Computed values

DFT-PBEsol run on tetragonal PtS, Bi on the Pt site (BiPt), 1 in 16 finished: substitution energy = 1.21 eV
PET-OMat-S (machine-learned potential) run on Mg3BN3 (P4/mmm), Co substituting for B, 1 in 8 finished: substitution energy = 2.81 eV
DFT-PBEsol run on CaFe6Ge6 (P6/mmm), Mo substituting for Fe, 1 in 18 (remark: doubtful) finished: substitution energy = 0.62 eV
optPBE-vdW run on Ti3AlC (Cmcm), Si substituting for C, 1 in 6 (remark: doubtful: it includes the strain energy of another functional's geometry) finished: substitution energy = 2.58 eV
DFT-PBEsol run on C3Ta4V2 (P3m1, trigonal), Nb on the Ta site (Nb_Ta) (site 3 of 4), 1 in 16 finished: substitution energy = 0.17 eV
DFT-PBEsol run on BaHf4S8 (R-3m, rhombohedral), O on the S site (OS) (site 2 of 2), 1 in 16 finished: substitution energy = -2.10 eV
PET-OMAD-S (machine-learned potential) run on Bi3CuHf2 (P-4m2, tetragonal), Pd on the Cu site (PdCu), 1 in 4 finished: substitution energy = -0.89 eV
MS0 run on CCr2N3W2 (P-6m2, hexagonal), B on the C site (BC), 1 in 4 finished: substitution energy = -0.54 eV
AM05 run on Al2AsSb (R-3m), Sn substituting for Sb, 1 in 13 (remark: doubtful: it includes the strain energy of another functional's geometry) finished: substitution energy = 0.20 eV
DFT-PBEsol run on L12 FePd3, Bi on the Fe site (BiFe), 1 in 8 (remark: doubtful) finished: substitution energy = -0.36 eV
DFT-r2SCAN run on Ca2PdSi3Zn4 (P-4m2, tetragonal), Al on the Zn site (AlZn) (site 1 of 3), 1 in 12 finished: substitution energy = -0.03 eV
DFT-PBEsol run on GeO3Zn ilmenite, As on the Ge site (AsGe), 1 in 8 finished: substitution energy = 2.79 eV
DFT-r2SCAN run on CoIr7 (Fm-3m, cubic), Mn on the Co site (MnCo), 1 in 4 finished: substitution energy = -0.80 eV
rVV10 run on Pb4S3Se (Pmmm), Cl substituting for Se, 1 in 4 (remark: doubtful) finished: substitution energy = -0.56 eV
DFT-PBEsol run on Ba2GaSr (P4/mmm, tetragonal), Rb on the Ba site (RbBa), 1 in 16 finished: substitution energy = 0.94 eV
DFT-PBEsol run on CHf2N2V (P3m1, trigonal), Ti on the Hf site (Ti_Hf) (next to 6 N), 1 in 8 (remark: doubtful: the cells may differ in a second way, such as a distortion that only some of them made, so their differences needn't come from the stated change) finished: substitution energy = -0.12 eV
r²SCAN+rVV10 run on C4NbTa4 (I4/m, tetragonal), B on the C site (BC), 1 in 16 finished: substitution energy = 0.30 eV
DFT (LDA) run on AgIn5 (I4/mcm), Sn substituting for In (9-fold site), 1 in 20 (remark: doubtful: it includes the strain energy of another functional's geometry) finished: substitution energy = 0.10 eV
PET-OMat-S (machine-learned potential) run on IrTa (Pmma, orthorhombic), Ti on the Ir site (TiIr) (site 1 of 2), 1 in 12 finished: substitution energy = 1.38 eV
DFT-r2SCAN run on RbGaSbH (P3m1), Bi substituting for Sb, 1 in 9 finished: substitution energy = 0.35 eV
DFT-PBEsol run on MgO3V (Cmcm, orthorhombic), S on the O site (S_O) (2-fold site), 1 in 24 finished: substitution energy = 3.47 eV
AM05 run on Pd, substitutional Nb impurity (NbPd), 1 in 27 (remark: doubtful: it includes the strain energy of another functional's geometry) finished: substitution energy = -2.86 eV
SCAN+rVV10 run on mcbirneyite (Cu3O8V2), Te on the vanadium site (Te_V), 1 in 4 (remark: doubtful: it includes the strain energy of another functional's geometry) finished: substitution energy = 6.56 eV
SevenNet-0 (machine-learned potential) run on Al6Co3RhRu2 (P1, triclinic), Ga on the Co site (GaCo) (site 1 of 3), 1 in 9 finished: substitution energy = 0.46 eV